Calculated properties

crystal & space group & method & result \\
\hline
Rb3Cs3Cd6AsP5 & P31m & PET-OMat-S (machine-learned potential) & softest optical mode frequency at q = 0 (negative if unstable) 31.14 cm⁻¹ \\
orthorhombic MnFe3 & Pmma & MEAM (force field) & aggregate shear-wave velocity VS 3.164 km/s; Debye temperature from elastic constants 461.0 K \\